Calculations on tetragonal NaZn$_9$Ga$_2$ (I4$_1$/amd, #141) with r²SCAN yield an E$_f$ of -0.04 eV/atom.
With r²SCAN, we obtain for trigonal Nd$_2$Cd$_6$S$_9$ (P-31m, #162) an E$_f$ of -1.23 eV/atom.
With r²SCAN, we obtain for rhombohedral SrOs$_3$PtSb$_{12}$ (R-3, #148) an E$_f$ of -0.34 eV/atom.
With r2SCAN+rVV10, we obtain for BaCu2Sb4 (Fddd) an E$_f$ of -0.30 eV/atom.
Calculations on orthorhombic NdLuSc$_2$O$_6$ (Pmc2$_1$, #26) with r²SCAN yield an E$_f$ of -3.79 eV/atom.
With r2SCAN+rVV10, we obtain for trigonal Mo$_2$Tc (P-3m1, #164) an E$_f$ of 0.04 eV/atom.
Calculations on cubic NiCuAl$_2$ (Fm-3m, #225) with r2SCAN+rVV10 yield an E$_f$ of -0.46 eV/atom.
Calculations on orthorhombic Ti$_4$MoAl (Cmmm, #65) with r²SCAN yield an E$_f$ of -0.21 eV/atom.